First-principles data

HSE06 on r2SCAN geometries run on a-InGaZnO4 (cooling rate 3 K/ps), Ga atom (bonded to 4 O; 3.33 Å from the defect) at interstitial H (charge -1; as H on metal; nearest metals Zn at 1.7 Å, In at 1.8 Å, In at 2.8 Å, Ga at 3.3 Å and Zn at 3.5 Å) (remark: such values missed their lab check; a learned potential made the glass; usually not the lowest form at this charge) finished: ⁷¹Ga C_Q = 17.6 MHz